formula, system, functional, remark, result
H-free amorphous silicon oxycarbide with 9 at.% C (Si₄₂C₁₀O₆₄ model), "reaction Si-O + HBr → Si-Br + H-O of one molecule with one Si-O bond, at one 1.66 Å bond picked as typical, with the attacked Si bonded to 3 O and 1 C, and the leaving O to 2 Si at an angle of 129° to the bond", r²SCAN on r²SCAN+rVV10 geometries, "barely checked against measurements; the glass is a bond-switching model; probably about 0.2 eV too low, to judge by coupled cluster on molecules; the attacked bond doesn't fully break", TS energy (relative to the isolated molecule and bare glass) 2.08 eV; activation barrier ΔE‡ referenced to the molecule's most stable precursor state at the bond 2.14 eV
amorphous SnO2, "reaction Sn-O + NH3 → Sn-NH2 + H-O of one molecule with one Sn-O bond, at one 2.04 Å bond picked for a low product, with the attacked Sn bonded to 6 O, and the leaving O to 2 Sn at an angle of 141° to the bond", rev-vdW-DF2 on r²SCAN+rVV10 geometries, "barely checked against measurements; a learned potential made the glass; other bonds change too; probably about 0.2 eV too low, to judge by coupled cluster on molecules; the search is unsure in glasses with a metal", TS energy (relative to the isolated molecule and bare glass) 0.64 eV; activation barrier ΔE‡ referenced to the molecule's most stable precursor state at the bond 0.10 eV
amorphous SrTiO₃ network, "reaction Sr-O + H2 → Sr-H + H-O of one molecule with one Sr-O bond, at one 2.47 Å bond picked for a low product, with the attacked Sr bonded to 8 O, and the leaving O to 1 Ti and 2 Sr at angles of 102° and 117° to the bond", PBE0-D3(BJ) on r²SCAN+rVV10 geometries, "barely checked against measurements; a learned potential made the glass; other bonds change too; probably about 0.2 eV too low, to judge by coupled cluster on molecules; the search is unsure in glasses with a metal; reducing the cations instead may be far more favourable; the attacked bond doesn't fully break; a higher saddle may lie on the way", TS energy (relative to the isolated molecule and bare glass) 0.72 eV; activation barrier ΔE‡ referenced to the molecule's most stable precursor state at the bond 0.52 eV
"P-doped silica glass (PSG, atomic P/Si = 1/8, Si₃₂P₄O₇₄ supercell)", "reaction P=O + HCl → P(Cl)-OH of one molecule with one P=O bond, at one 1.45 Å bond picked as typical, with the attacked P bonded to O at 1.45, O at 1.57, O at 1.57 and O at 1.58 Å, and the double bond's O to 1 P", rev-vdW-DF2 on r²SCAN+rVV10 geometries, "barely checked against measurements; the glass is a bond-switching model; probably about 0.2 eV too low, to judge by coupled cluster on molecules", TS energy (relative to the isolated molecule and bare glass) 1.05 eV; activation barrier ΔE‡ referenced to the molecule's most stable precursor state at the bond 1.14 eV
Si₄₄O₆₆ model of amorphous SiOₓ with x = 1.5, "reaction Si-Si + HCl → Si-Cl + H-Si of one molecule with one Si-Si bond, at one 2.38 Å bond picked for a low transition state, with the attacked Si bonded to 3 O and 1 Si, and the leaving Si to 2 O and 2 Si at angles of 108°, 108° and 115° to the bond", rev-vdW-DF2 on r²SCAN+rVV10 geometries, "barely checked against measurements; the glass is a bond-switching model; other bonds change too; probably about 0.2 eV too low, to judge by coupled cluster on molecules; the highest of 2 saddles", TS energy (relative to the isolated molecule and bare glass) 0.91 eV; activation barrier ΔE‡ referenced to the molecule's most stable precursor state at the bond 1.26 eV
amorphous Al₂SiO₅ network, "reaction Si-O + HCl → Si-Cl + H-O of one molecule with one Si-O bond, mean over 2 typical bonds", r²SCAN+rVV10, "barely checked against measurements; a learned potential made the glass; probably about 0.2 eV too low, to judge by coupled cluster on molecules; the search is unsure in glasses with a metal; many such bonds gave no path; the molecule may have easier ways to react; at some sites it includes a lasting rearrangement of the glass", TS energy (relative to the isolated molecule and bare glass) 2.08 eV
amorphous Si3N4 with 4.3 NH2 and 4.3 NH per nm², "etch step (*N)2(*NH)Si(NH2) + HF(g) + NH3(g) → (*N)(*NH)SiF(NH2) + *NH + NH3(g) (HF breaking the Si-N back bond (to *N), with NH3 as the proton's relay), at the Si that starts bonded to N at 1.71, N at 1.71, N at 1.81 and N at 1.85 Å, whose 1.81 Å bond breaks, 1.16 nm² cell", RPBE//r²SCAN+rVV10, "r2SCAN+rVV10 missed its lab check on barriers; a lower path may exist; its edge-sharing tetrahedra may be unusually reactive; one patch of a glass that a learned potential made; one site of one small amorphous model; the surface is metastable, as it has a lower form", energy of the transition state with respect to the infinitely separated reactants 1.30 eV; transition-state energy relative to the adsorbed products 0.76 eV
OSG (SiCOH) with one methyl group per three Si atoms (modeled as Si₃₀C₁₀O₅₅H₃₀), "reaction Si-CH3 + CH3OH → Si-OCH3 + CH4 of one molecule with one Si-CH3 bond, at one 1.83 Å bond picked as typical, with the attacked Si bonded to O at 1.61, O at 1.63, O at 1.65 and C at 1.83 Å, and the leaving C to 3 H and 1 Si at angles of 110°, 111° and 112° to the bond", r²SCAN+rVV10, "barely checked against measurements; the glass is a bond-switching model; probably about 0.2 eV too low, to judge by coupled cluster on molecules", TS energy (relative to the isolated molecule and bare glass) 1.58 eV; activation barrier ΔE‡ referenced to the molecule's most stable precursor state at the bond 2.08 eV
organosilica glass (SiCOH) with equimolar CH3 and Si (model composition Si₂₂C₂₂O₃₃H₆₆), "reaction Si-CH3 + H2S → Si-SH + CH4 of one molecule with one Si-CH3 bond, at one 1.85 Å bond picked as typical, with the attacked Si bonded to 3 O and 1 C, and the leaving C to 3 H and 1 Si at angles of 110°, 111° and 112° to the bond", PBE0-D3(BJ) on r²SCAN+rVV10 geometries, "barely checked against measurements; the glass is a bond-switching model; probably about 0.2 eV too low, to judge by coupled cluster on molecules", TS energy (relative to the isolated molecule and bare glass) 2.32 eV; activation barrier ΔE‡ referenced to the molecule's most stable precursor state at the bond 2.76 eV
amorphous As₂Se₃ network, "reaction As-Se + HF → As-F + H-Se of one molecule with one As-Se bond, mean over 3 typical bonds", r²SCAN on r²SCAN+rVV10 geometries, "barely checked against measurements; a learned potential made the glass; probably about 0.2 eV too low, to judge by coupled cluster on molecules; at some sites a higher saddle may lie on the way", TS energy (relative to the isolated molecule and bare glass) 1.13 eV; activation barrier ΔE‡ referenced to the molecule's most stable precursor state at the bond 1.38 eV
Si(100) 2×1 with both atoms of every dimer bearing one H, "etch step (*Si)2SiI2 + I(g) → (*Si)SiI3 + *Si• (I• breaking the Si-Si back bond; once the site has reacted with 1 HI), 1.18 nm² cell", r²SCAN+rVV10, this method missed its lab check on barriers; a barrierless path may exist; a structure isn't fully relaxed; its electronic state is in doubt; semilocal DFT tends to lower or remove radicals' barriers; without the halogen atom's spin-orbit coupling, ETS − E_separated reactants -0.36 eV
amorphous Y₂Si₂O₇ network, "reaction Y-O + NH3 → Y-NH2 + H-O of one molecule with one Y-O bond, at one 2.37 Å bond picked as typical, with the attacked Y bonded to 7 O, and the leaving O to 1 Si and 2 Y at angles of 87° and 129° to the bond", r²SCAN on r²SCAN+rVV10 geometries, "barely checked against measurements; a learned potential made the glass; other bonds change too; probably about 0.2 eV too low, to judge by coupled cluster on molecules; the search is unsure in glasses with a metal; the attacked bond doesn't fully break", TS energy (relative to the isolated molecule and bare glass) 2.77 eV; activation barrier ΔE‡ referenced to the molecule's most stable precursor state at the bond 0.71 eV
hydrogenated amorphous SiCN with 21 atomic percent hydrogen (simulated as Si₄₆N₃₂C₂₆H₂₈), "reaction Si-C + HCl → Si-Cl + H-C of one molecule with one Si-C bond, lowest found in a search over such bonds", r²SCAN on r²SCAN+rVV10 geometries, "barely checked against measurements; the glass is a bond-switching model; this glass's gap and easiest reactions may be those of defects; probably about 0.2 eV too low, to judge by coupled cluster on molecules; the molecule may have easier ways to react", TS energy (relative to the isolated molecule and bare glass) 0.75 eV
hydrogenated a-SiC containing 42 atom % H (Si₄₀C₄₄H₆₀ supercell), "reaction Si-Si + CH3OH → Si-OCH3 + H-Si of one molecule with one Si-Si bond, at one 2.39 Å bond picked for a low transition state, with the attacked Si bonded to 2 C and 2 Si, and the leaving Si to 1 H, 2 C and 1 Si at angles of 98°, 116° and 116° to the bond", r²SCAN on r²SCAN+rVV10 geometries, "barely checked against measurements; the glass is a bond-switching model; probably about 0.2 eV too low, to judge by coupled cluster on molecules", TS energy (relative to the isolated molecule and bare glass) 2.11 eV; activation barrier ΔE‡ referenced to the molecule's most stable precursor state at the bond 1.55 eV
amorphous GeS₂ network, "reaction S-S + H2O → S-OH + H-S of one molecule with one S-S bond, lowest found in a search over such bonds", PBE0-D3(BJ) on r²SCAN+rVV10 geometries, "barely checked against measurements; a learned potential made the glass; probably about 0.2 eV too low, to judge by coupled cluster on molecules", TS energy (relative to the isolated molecule and bare glass) 1.87 eV
"BPSG (Si₂₈B₆P₄O₇₅ model, Si:B:P = 14:3:2)", "reaction Si-O + CH3OH → Si-OCH3 + H-O of one molecule with one Si-O bond, at one 1.64 Å bond picked for a low product, with the attacked Si bonded to 4 O, and the leaving O to 1 P and 1 Si at an angle of 137° to the bond", r²SCAN+rVV10, "barely checked against measurements; the glass is a bond-switching model; probably about 0.2 eV too low, to judge by coupled cluster on molecules", TS energy (relative to the isolated molecule and bare glass) 0.65 eV; activation barrier ΔE‡ referenced to the molecule's most stable precursor state at the bond 1.29 eV
amorphous Hf₂Si₂O₅N₂ network, "reaction Si-O + HCl → Si-Cl + H-O of one molecule with one Si-O bond, at one 1.61 Å bond picked for a low transition state, with the attacked Si bonded to 3 O and 1 N, and the leaving O to 2 Si at an angle of 176° to the bond", r²SCAN on r²SCAN+rVV10 geometries, "barely checked against measurements; a learned potential made the glass; probably about 0.2 eV too low, to judge by coupled cluster on molecules; the search is unsure in glasses with a metal; the attacked bond doesn't fully break; a higher saddle may lie on the way", TS energy (relative to the isolated molecule and bare glass) 1.29 eV
amorphous Si₄O₅N₂ network, "reaction Si-O + HBr → Si-Br + H-O of one molecule with one Si-O bond, at one 1.64 Å bond picked as typical, with the attacked Si bonded to 3 O and 1 N, and the leaving O to 2 Si at an angle of 117° to the bond", rev-vdW-DF2 on r²SCAN+rVV10 geometries, "barely checked against measurements; a learned potential made the glass; probably about 0.2 eV too low, to judge by coupled cluster on molecules", TS energy (relative to the isolated molecule and bare glass) 2.39 eV; activation barrier ΔE‡ referenced to the molecule's most stable precursor state at the bond 0.96 eV
"boron-doped amorphous silica (4 B per 15 Si, Si₃₀B₈O₇₂ supercell)", "reaction Si-O + H2 → Si-H + H-O of one molecule with one Si-O bond, mean over 3 typical bonds", r²SCAN+rVV10, "barely checked against measurements; the glass is a bond-switching model; probably about 0.2 eV too low, to judge by coupled cluster on molecules", TS energy (relative to the isolated molecule and bare glass) 2.65 eV; activation barrier ΔE‡ referenced to the molecule's most stable precursor state at the bond 2.68 eV
amorphous LaAlO3, "reaction Al-O + CH3OH → Al-OCH3 + H-O of one molecule with one Al-O bond, at one 1.75 Å bond picked as typical, with the attacked Al bonded to 4 O, and the leaving O to 2 Al and 2 La at angles of 85°, 121° and 126° to the bond", r²SCAN on r²SCAN+rVV10 geometries, "barely checked against measurements; a learned potential made the glass; other bonds change too; probably about 0.2 eV too low, to judge by coupled cluster on molecules; the search is unsure in glasses with a metal; the attacked bond doesn't fully break; a higher saddle may lie on the way", TS energy (relative to the isolated molecule and bare glass) 3.48 eV
anatase TiO₂(001) surface hydroxylated with 4.7 singly coordinated (terminal) OH per nm², "reaction O-H* + TiCp(NMe2)3 → O-Ti(NMe2)3* + CpH (first ligand exchange), 1.28 nm² cell", HSE06-D3(BJ)//r²SCAN+rVV10, r2SCAN+rVV10 missed its lab check on barriers; a barrierless path may exist; a lower path may exist, ETS − E(separated reactants) 0.24 eV
SiO₂ glass with six Si atoms per OH group (represented by Si₃₆O₇₅H₆), "reaction Si-O + H2S → Si-SH + H-O of one molecule with one Si-O bond, at one 1.63 Å bond picked for a low transition state, with the attacked Si bonded to 4 O, and the leaving O to 2 Si at an angle of 136° to the bond", r²SCAN+rVV10, "barely checked against measurements; the glass is a bond-switching model; probably about 0.2 eV too low, to judge by coupled cluster on molecules", TS energy (relative to the isolated molecule and bare glass) 0.95 eV; activation barrier ΔE‡ referenced to the molecule's most stable precursor state at the bond 1.38 eV
amorphous porous organosilicate (SiCOH) with a 2:3 molar ratio of methyl groups to silicon (Si₂₇C₁₈O₄₅H₅₄ structural model), "reaction Si-O + H2S → Si-SH + H-O of one molecule with one Si-O bond, mean over 3 typical bonds", r²SCAN on r²SCAN+rVV10 geometries, "barely checked against measurements; the glass is a bond-switching model; probably about 0.2 eV too low, to judge by coupled cluster on molecules", TS energy (relative to the isolated molecule and bare glass) 2.06 eV; activation barrier ΔE‡ referenced to the molecule's most stable precursor state at the bond 2.24 eV
"a-SiO₂ (normal density, bond-switching model)", "reaction Si-O + HCl → Si-Cl + H-O of one molecule with one Si-O bond, at one 1.62 Å bond picked for a low transition state, with the attacked Si bonded to 4 O, and the leaving O to 2 Si at an angle of 122° to the bond", PBE0-D3(BJ) on r²SCAN+rVV10 geometries, "barely checked against measurements; the glass is a bond-switching model; probably about 0.2 eV too low, to judge by coupled cluster on molecules; the attacked bond doesn't fully break", TS energy (relative to the isolated molecule and bare glass) 0.54 eV; activation barrier ΔE‡ referenced to the molecule's most stable precursor state at the bond 0.62 eV
hydroxylated bixbyite In₂O₃(111) surface with a bridging OH density of 3.4 nm⁻², "reaction O-InMe2* + OH → O-InMe(OH)* + Me (ligand's substitution by a radical; following O-H* + InMe3 → O-InMe2* + CH4; the grafted In is bonded to one O and one OH of the surface), 1.78 nm² cell", rev-vdW-DF2//r²SCAN+rVV10, not checked against measurements; a barrierless path may exist; a lower path may exist, ETS − E(separated reactants) -1.42 eV; barrier for the back reaction of the adsorbed products 0.13 eV
amorphous SiOₓ with x = 1.75 (modelled as Si40O70), "reaction Si-O + HBr → Si-Br + H-O of one molecule with one Si-O bond, at one 1.64 Å bond picked for a low product, with the attacked Si bonded to 4 O, and the leaving O to 2 Si at an angle of 128° to the bond", r²SCAN+rVV10, "barely checked against measurements; the glass is a bond-switching model; other bonds change too; probably about 0.2 eV too low, to judge by coupled cluster on molecules; a higher saddle may lie on the way", TS energy (relative to the isolated molecule and bare glass) 2.50 eV; activation barrier ΔE‡ referenced to the molecule's most stable precursor state at the bond 2.64 eV
"SiOCN (amorphous, 11 at% H, model formula Si₄₀O₄₀N₁₈C₁₀H₁₄)", "reaction Si-O + HBr → Si-Br + H-O of one molecule with one Si-O bond, at one 1.62 Å bond picked as typical, with the attacked Si bonded to 3 O and 1 N, and the leaving O to 2 Si at an angle of 120° to the bond", r²SCAN+rVV10, "barely checked against measurements; the glass is a bond-switching model; probably about 0.2 eV too low, to judge by coupled cluster on molecules; the highest of 2 saddles; the attacked bond doesn't fully break; the search may have missed a lower form", TS energy (relative to the isolated molecule and bare glass) 2.46 eV; activation barrier ΔE‡ referenced to the molecule's most stable precursor state at the bond 2.93 eV
hydrogenated amorphous Si network (H₁₂Si₁₀₈) in which 10% of the atoms are H, "reaction Si-Si + H2S → Si-SH + H-Si of one molecule with one Si-Si bond, at one 2.36 Å bond picked as typical, with the attacked Si bonded to 4 Si, and the leaving Si to 4 Si at angles of 88°, 102° and 111° to the bond", PBE0-D3(BJ) on r²SCAN+rVV10 geometries, "barely checked against measurements; a learned potential made the glass; other bonds change too; some cells of the glass have a lower form; probably about 0.2 eV too low, to judge by coupled cluster on molecules", TS energy (relative to the isolated molecule and bare glass) 2.40 eV
amorphous GeSe, "reaction Ge-Se + NH3 → Ge-NH2 + H-Se of one molecule with one Ge-Se bond, lowest found in a search over such bonds", PBE0-D3(BJ) on r²SCAN+rVV10 geometries, "barely checked against measurements; a learned potential made the glass; probably about 0.2 eV too low, to judge by coupled cluster on molecules", TS energy (relative to the isolated molecule and bare glass) 1.14 eV
amorphous InGaZnO₄ network, "reaction In-O + H2S → In-SH + H-O of one molecule with one In-O bond, at one 2.12 Å bond picked as typical, with the attacked In bonded to 5 O, and the leaving O to 4 In at angles of 90°, 99° and 117° to the bond", r²SCAN on r²SCAN+rVV10 geometries, "barely checked against measurements; a learned potential made the glass; other bonds change too; probably about 0.2 eV too low, to judge by coupled cluster on molecules; the search is unsure in glasses with a metal; the attacked bond doesn't fully break", TS energy (relative to the isolated molecule and bare glass) 4.31 eV
amorphous ZrO2, "reaction Zr-O + H2S → Zr-SH + H-O of one molecule with one Zr-O bond, at one 2.01 Å bond picked for a low transition state, with the attacked Zr bonded to 6 O, and the leaving O to 3 Zr at angles of 99° and 151° to the bond", PBE0-D3(BJ) on r²SCAN+rVV10 geometries, "barely checked against measurements; a learned potential made the glass; other bonds change too; probably about 0.2 eV too low, to judge by coupled cluster on molecules; the search is unsure in glasses with a metal; the highest of 2 saddles; the attacked bond doesn't fully break; a higher saddle may lie on the way", TS energy (relative to the isolated molecule and bare glass) 0.92 eV
amorphous Nb₂O₅ network, "reaction Nb-O + CH3OH → Nb-OCH3 + H-O of one molecule with one Nb-O bond, mean over 3 typical bonds", r²SCAN on r²SCAN+rVV10 geometries, "barely checked against measurements; a learned potential made the glass; probably about 0.2 eV too low, to judge by coupled cluster on molecules; the search is unsure in glasses with a metal; at some sites the attacked bond doesn't fully break; the search may have missed a lower form; at some sites it includes a lasting rearrangement of the glass", TS energy (relative to the isolated molecule and bare glass) 1.52 eV